tetragonal HfZrMoRh (space group #99) | r2SCAN | electronic DOS in a window of about ±0.2 eV centered on the Fermi energy 0.776 states/eV per atom | mean Fermi speed 3.560 10⁵ m/s | direction-averaged ω_p 4.468 eV | ω_p (basal plane) 4.603 eV | c-axis unscreened plasma energy 4.184 eV | (ρλ)_avg over directions 11.57 10⁻¹⁶ Ω m²
monoclinic BaHfP2O8 (space group #12), under uniaxial strain of -0.75% in the [001] direction | DD-PBE0+SOC | calculated E_g^dir 8.767 eV
hexagonal CaMoN2 (space group #194) | PBEsol | C44 168.1 GPa | Poisson's ratio (Hill) 0.221 | longitudinal wave velocity of the polycrystalline aggregate 8.561 km/s | speed of sound (shear waves, polycrystal) 5.123 km/s | Debye temperature Θ_D from the average sound velocity 758.7 K
trigonal Hf2ZrSe2Te4 (space group #156) | r2SCAN | electronic DOS in a window of about ±0.2 eV centered on the Fermi energy 0.150 states/eV per atom
orthorhombic WTa2Ru5 (space group #42) | r2SCAN | atomic volume 14.9 Å3/atom
orthorhombic Pb3C2Ge (space group #44) | PBEsol+D3 (remark: doubtful: it includes the strain energy of another functional's geometry) | formation enthalpy 1.15 eV per atom
MnIrCoPb (space group F-43m), at 12 GPa | LDA | magnetic moment per atom 1.26 μB/atom
tetragonal TaPtZn2 (space group #99) | HSE12 | electronic DOS in a window of about ±0.2 eV centered on the Fermi energy 0.205 states/eV per atom | mean Fermi speed 8.073 10⁵ m/s
NiAs-type RhBi (space group P63/mmc) | LDA+SOC | electronic DOS in a window of about ±0.2 eV centered on the Fermi energy 0.641 states/eV per atom | mean Fermi speed 5.812 10⁵ m/s
rhombohedral Pb6CdSTe6 (space group #160), ε_biax = +1.5% in the (0001) plane | GFN1-xTB (tight binding) | atomic volume 29.1 Å3/atom
rhombohedral CsNa2Sb (space group #166) | HSE06 | formation enthalpy -0.47 eV per atom
B6P (space group R-3m) | PBEsol | lowest Γ-point phonon frequency excluding acoustic modes (imaginary reported as negative) 323.5 cm-1 | orientation-averaged phonon thermal conductivity at room temperature 198.3 W/(m·K) | phonon thermal conductivity κ_ph in the plane normal to c at room temperature 208.1 W/(m·K) | c-axis phonon thermal conductivity κ_ph at room temperature 178.8 W/(m·K) | mean phonon thermal conductivity κ_ph at room temperature, excluding phonon-isotope scattering 222.8 W/(m·K) [experiment: thermal conductivity 38 W/(m K) (boron carbide type, polycrystal, 300 K), thermal conductivity 0.38 W/(cm K), or 38 W/(m K) (rhombohedral)]
monoclinic In2BiSbTe4 (space group #10) | WC (remark: doubtful: it includes the strain energy of another functional's geometry) | formation enthalpy -0.20 eV per atom
monoclinic InAt3 (space group #12) | HSE06+D3(BJ) | formation enthalpy -0.71 eV per atom
cubic ReRuRhGe (space group #216) | HSE12 | calculated energy band gap 0.00 eV
BaIrNiCu (space group R3m), +0.8% biaxial strain in the (0001) plane | r2SCAN | lattice constant a 4.270 Å | c-axis length 16.15 Å | density 8.825 g/cm3 | nearest-neighbor distance averaged over all atoms 2.590 Å | minimum first-shell distance around Ni 2.471 Å | distance from nickel to the furthest atom in its first coordination sphere 2.520 Å